First-principles data

## ZrO2 [P42/nmc]
DFT-PBE results
energy relative to the fluorite phase: -34.11 meV/atom

## hafnium oxide (HfO2) [Pca21, No. 29]
DFT-r2SCAN results
remark: doubtful: it includes the strain energy of another functional's geometry
energy relative to the fluorite phase: -61.54 meV/atom